DFT results

Crystal, Symmetry, System, Method, Remark, Result
β-Si3N4, -, "native nitrogen interstitial (N_i), q = 0, point group C1, approximately Cs", RPBE at r2SCAN's lattice, -, bond length N-N (at the defect) 1.326 Å
"Si(100)-(2×1), with one H on each dimer atom", -, "tetrakis(ethylmethylamido)hafnium adsorbed, 1.18 nm² cell", transition-state theory on HSE06-D3(BJ)//r2SCAN+rVV10, not checked against measurements, Arrhenius activation energy of molecular desorption (250 °C) 0.86 eV; log10 of the rate constant of molecular desorption in s⁻¹ (150 °C) 9.3; log10 of the rate constant of molecular desorption in s⁻¹ (250 °C) 11.3; log10 of the rate constant of molecular desorption in s⁻¹ (350 °C) 12.7
"aqueous conversion of [Hf(NO2)(OH)3(H2O)2] (distorted octahedral, singlet, ligand bound by 1 O) to [Hf(NO2)(OH)3(H2O)] (octahedral, singlet, ligand bound by 2 O)", -, "balanced by liquid water; ligand, in any protonation state: nitrite", r2SCAN-D4/SMD//B3LYP-D4 with no outer waters, not checked against measurements, standard Gibbs energy change at 25 °C 8.3 kJ/mol
Sc-doped wurtzite ZnO with Sc on 4.17% of cation sites and charge-compensating vacancies on 2.08% of cation sites, -, "unstressed, one Zn45Sc2O48 SQS, uniform polarity inversion across the flat-layer hexagonal state", r²SCAN, the same calculation in r2SCAN+rVV10 missed its lab check; real films switch at far lower fields, intrinsic coercive field from the path's steepest slope (forward) 13.7 MV/cm; intrinsic coercive field from the path's steepest slope (backward) 14.9 MV/cm
otherwise uncovered silicon (001) surface with 2×1 periodicity, -, "reaction H* + H* → H2(g) (recombinative desorption) at the two atoms of one dimer (Si-H and Ge-H), lateral cell area of 2.36 nm²", rev-vdW-DF2//r2SCAN+rVV10, not checked against measurements; other bonds change too; the surface rearranged as it relaxed, "reaction energy (to the separated products) 1.33 eV; reaction energy (to the adsorbed products, before desorption) 1.25 eV; desorption energy of the gaseous product 0.07 eV"
4H-SiC, "P6_3mc, hexagonal", "vanadium incorporated on the carbon sublattice, polytype 4H, cubic-like (k) C position, uncharged defect, 3 unpaired e⁻, V displaced on relaxation to an interstitial-like position next to the vacated site", r²SCAN, -, distance from V to Si (the 4th nearest Si among the neighbors of V and of its starting site) 2.82 Å; stretching force constant between V and Si (the 4th nearest Si among the neighbors of V and of its starting site) -0.6 eV/Å²
a-InGaZnO4 obtained at a quenching rate of 270 K ps⁻¹, -, "O atom (bonded to 1 In, 2 Ga and 1 Zn; 3.94 Å from the defect) at interstitial H (charge -1; as a hydroxyl; nearest metals Zn at 2.6 Å, In at 2.6 Å, In at 2.7 Å, Ga at 3.0 Å and In at 3.4 Å)", r²SCAN, "not checked against measurements; a learned potential made the glass; metals trap two of the electrons, and in HSE06 such forms are almost never as stable as charge +1; without the cell's charged background, about 0.2 eV higher per unit of positive charge; with the core hole its sign may differ", initial-state O 1s binding-energy shift (relative to its element's mean in the defect-free film) 0.03 eV; initial-state O 1s binding-energy shift (relative to the same atom without the defect) 0.11 eV
Au3Cd5, "I4/mcm, tetragonal", r2SCAN-optimized geometry, PBEsol, -, "product ρλ of resistivity and mean free path (constant mean free path, along a) 23.5 ×10⁻¹⁶ Ω m²; product ρλ of resistivity and mean free path (constant mean free path, along c) 20.9 ×10⁻¹⁶ Ω m²; product ρλ of resistivity and mean free path (constant mean free path, from the conductivity's mean over directions) 22.5 ×10⁻¹⁶ Ω m²"
(101) surface of α-cristobalite SiO2 with a single-silanol density of 4.9 nm⁻², -, "C atom (in C6H16HfN2; bonded to 3 H and N; one of 2 alike) of the adsorbed product of the step O-Hf(NEtMe)3* + H → O-Hf(NEtMe)2* + HNEtMe (earlier: Hf(NEtMe)4 binds at O-H and loses NEtMe as HNEtMe), at a coverage of 0.61/nm²", HSE06 ΔSCF on r2SCAN+rVV10 geometries, "its lab check passed, but had no case like this; the product may have lower forms", "core-level C 1s binding energy (from the vacuum level of the adsorbate-free surface, calibrated to one measured line) 290.89 eV"
gas-phase reaction [V(NH2)4]2 → 2 V(NH2)4, -, -, r2SCAN-D4//PBE0-D3(BJ), not checked against measurements; a ground state's spin is unsure, dissociation enthalpy at 298 K 75.8 kJ/mol
CH2OH* → HCHO* + H* on the Si-terminated Mo3Si(110) surface, -, -, RPBE//rev-vdW-DF2, -, activation barrier from the adsorbed reactant 0.85 eV
InTaSe2, "P-6m2, hexagonal", r2SCAN-optimized geometry, r²SCAN, the lattice has imaginary phonons at 295 K in one or more functionals, ballistic conductance per area (across the (0001) plane) 0.226 ×10¹⁵ S/m²; ballistic conductance per area (across the (10-10) plane) 0.351 ×10¹⁵ S/m²; ballistic conductance per area (across the (11-20) plane) 0.351 ×10¹⁵ S/m²; ballistic conductance per area (across the (10-11) plane) 0.356 ×10¹⁵ S/m²
lone F adatom on otherwise adsorbate-free α-Al2O3(0001), -, -, HSE06+D3(BJ)//r2SCAN+rVV10, not checked against measurements, adsorption energy from the free atom (negative if bound) -2.580 eV
Y-doped tetragonal (P42/nmc) HfO2 with Y on 6.25% of cation sites and compensating vacancies on 1.56% of O sites, -, "polar-phase (111) in-plane lattice, ε∥ = -3%, this phase in its lowest-energy epitaxial orientation, single quasirandom Hf30Y2O63 supercell", r²SCAN, "the same calculation in r2SCAN+rVV10 missed its lab check; the tetragonal cell is distorted, and is tetragonal only on average", "mean static permittivity (at fixed strain) 21.5; static permittivity normal to the film (at fixed strain, with its fourfold axis at about 55° to the film's normal) 20.2; lowest principal static permittivity (at fixed strain) 16.3; middle principal static permittivity (at fixed strain) 22.6; highest principal static permittivity (at fixed strain) 25.8"
reaction TiCl4* + Si* → TiCl3* + SiCl* on Si-terminated TiSi(210) (axes b < c < a), -, -, harmonic transition-state theory on r2SCAN+rVV10//rev-vdW-DF2, the same calculation in rev-vdW-DF2 missed its lab check on barriers, "log10 of the backward rate constant in s⁻¹ (300 °C, per site at unit coverages) 5.8"
fcc-Rh(111)/FeB-structured TiSi(010) heterointerface, -, "listed bottom to top, common cell with 15:3 surface unit cells, peak strain 1.9%, successive crystals' close-packed directions rotated 8°", r²SCAN, this method missed its lab check; an idealized interface; it has moments that may be an artifact; a lower structure may exist, work of adhesion (between the lower Rh and the upper TiSi) 4.51 J/m²
Si dangling bond back-bonded to three Si atoms near the HfO2/Si(001) interface, -, "0.7 Å into the Si from interface 2, the lower (001) face of Si against HfO2, total charge 0, reaction: Si• + NH3 → Si-NH2 + H", HSE06, "one path at one site in one model; the released atom ends up bonded, not free; more than one step, with one saddle converged; not checked against measurements", forward barrier 1.07 eV; reverse barrier 1.16 eV
SiH2I2 on the bare RuAl(110) surface, -, "molecular adsorbate, areal density 1.00 nm⁻²", vdW-DF2, "the same calculation in r2SCAN+rVV10 missed its lab check; at best metastable, as a reacted form is lower in r2SCAN+rVV10", adsorption energy (negative if bound) -0.84 eV
wurtzite GaN, P63mc, "vacancy of Ga next to interstitial H, charge -2, Cs symmetry, local vibrational mode: the highest of 4, mainly a stretch of N-H", r²SCAN, -, share of the mode's kinetic energy (on the defect's H) 0.93; share of the mode's kinetic energy (on an N 1.03 Å from the defect's H) 0.07; angle of the motion from the c axis (for the defect's H) 71 degrees
gas-phase dissociation Hf(OiPr)3⁻ → Hf(OiPr)2⁻ + OiPr, -, -, ωB97M-V//ωB97X-D3(BJ), not checked against measurements, dissociation energy at 0 K 5.05 eV
"AlMe2Cl adsorbed on AlN(0001), with three F for every four top Al atoms", -, "molecular adsorbate, areal density 1.00 nm⁻²", r2SCAN+rVV10, "the slab has an unscreened polarization field; at best metastable, as a reacted form is lower in r2SCAN+rVV10; a bond of the surface opens", net Bader charge on the adsorbate 0.13 e; vacuum level shift on adsorption -0.02 eV
wurtzite-type Al0.75Sc0.25N doped with zinc on 4.17% of the cation sites and oxygen on 4.17% of the anion sites, -, "zero stress, one Al34Sc12Zn2N46O2 special quasirandom structure (SQS)", PBEsol, the same calculation in r2SCAN+rVV10 missed its lab check, optical permittivity perpendicular to c 5.21; optical permittivity along c 5.46
amorphous In-Zn oxide (In:Zn = 1:3), -, "O atom (bonded to 2 In and 2 Zn; 3.19 Å from the defect) at an O vacancy holding one H (charge -1; as H on metal; the missing O was bonded to 1 In and 3 Zn; nearest metals Zn at 1.5 Å, Zn at 2.0 Å, Zn at 2.1 Å, In at 2.1 Å and In at 3.5 Å)", r²SCAN, "not checked against measurements; a learned potential made the glass; it may ionize in a larger cell; metals trap two of the electrons, and in HSE06 such forms are almost never as stable as charge +1; without the cell's charged background, about 0.2 eV higher per unit of positive charge; with the core hole its sign may differ", initial-state O 1s binding-energy shift (relative to its element's mean in the defect-free film) -0.28 eV; initial-state O 1s binding-energy shift (relative to the same atom without the defect) 0.01 eV
"TiN(111) slab capped by a complete O plane in place of the next N plane, with one O–H bond per three capping O atoms", -, "C atom (bonded to 3 H and Al; one of 2 alike) of intact adsorbed AlMe2Cl, at a coverage of 1.08/nm²", r2SCAN ΔSCF on r2SCAN+rVV10 geometries, not checked against measurements; an idealized termination, "initial-state part of the C 1s shift (relative to C bonded to 3 H and Al in gaseous AlMe2Cl, after adding the adsorbate-free surface's work function) -1.23 eV"
Pca2₁ ZrO2 with 6.25% Ti on the cation sites, -, "(111) film under -1% biaxial strain, one quasirandom Zr30Ti2O64 supercell, lowest of the unconstrained polarization-reversal paths found, 32 f.u. reversed", PBEsol, not checked against measurements, switching barrier 28.2 meV per formula unit
isolated neutral He–Ag diatomic system, -, lowest electronic state identified, scalar-relativistic r2SCAN, -, highest occupied orbital energy (0.07 Å apart) -3.14 eV; highest occupied orbital energy (0.1 Å apart) -3.15 eV; highest occupied orbital energy (0.125 Å apart) -3.17 eV; highest occupied orbital energy (0.15 Å apart) -3.17 eV; highest occupied orbital energy (0.2 Å apart) -3.18 eV; highest occupied orbital energy (0.25 Å apart) -3.24 eV
the reaction Mo(CH2CHCH2)Cp(CO)2* → Mo(CH2CHCH)Cp(CO)2* + H* on Mo(110) precovered with 2.9 CH2CHCH2 per nm², -, 1.75 nm² cell, harmonic transition-state theory on r2SCAN+rVV10//rev-vdW-DF2, "the same calculation in rev-vdW-DF2 missed its lab check on clean surfaces' barriers; the layer rearranges into a higher form than its reference, and a lower one may exist; the search may have missed a lower arrangement of the layer; only an estimate, as no saddle converged; may be too fast, as any rise to the separated fragments isn't counted", "log10 of the reaction probability per collision from the gas (300 °C, if the layer doesn't block it) 0.0"
polar orthorhombic (Pca21) ZrO2 with Al on 3.12% of the cation sites and F on 1.56% of the anion sites, -, "stress-free, one quasi-random Zr31AlO63F cell, uniform polarization reversal with the polar and spacer layers swapping roles", r²SCAN, not checked against measurements, "energy of the reversed state relative to the start, with the dopants left in place 14.4 meV per formula unit; spontaneous polarization (half the charge switched along c) 46.8 μC/cm²"
"PtF3 on the silicon-terminated PtSi(011) surface, Miller index referred to axes b < a < c", -, -, RPBE//rev-vdW-DF2, "the same calculation in rev-vdW-DF2 missed its lab check; some starts fell apart, so it may be short-lived", "adsorption energy (negative if bound) -4.35 eV; formation energy (against Pt(s), HF(g) and H2(g)) 0.80 eV"
gaseous MoOF4 in the saturated vapor over solid MoOF4, -, "chain structure, P21/c, Z = 8 (primitive cell)", r2SCAN+rVV10//rev-vdW-DF2, the same calculation in rev-vdW-DF2 missed its lab check on differences between like compounds; melting and decomposition are ignored, mole fraction (at the temperature where the vapor pressure is 1 Torr) 0.97
a-In–Ga–Zn–O with cation ratio In:Ga:Zn = 1:3:2, -, "Zn atom (bonded to 4 O at 1.93 to 2.02 Å), quenched structure 7, no defects", LAK on r2SCAN geometries, such values missed their lab check; a learned potential made the glass, quadrupole coupling C_Q of ⁶⁷Zn 23.1 MHz
"isolated Ru adatom at the A-type step (square microfacet) of Ru(0001), with every third edge site occupied by Al", -, -, PBEsol, the same calculation in r2SCAN+rVV10 missed its lab check on metal adatoms; the added element's arrangement is assumed, "adsorption energy at the step's foot, from the free atom (negative if bound) -7.400 eV"